* the reaction Ru(acac)(CO)* → Ru(CO)* + acac* on Ru(0001), acac: acetylacetonate: rev-vdW-DF2 (remark: this method missed its lab check; DFT didn't follow the whole path) transition-state energy relative to the adsorbed reactant 0.80 eV
* ZrMo2 Laves phase: PBEsol (remark: not checked against measurements) λ_e-ph 0.290, electron–phonon transport coupling parameter 0.296, logarithmically averaged phonon energy ħω_log 18.7 meV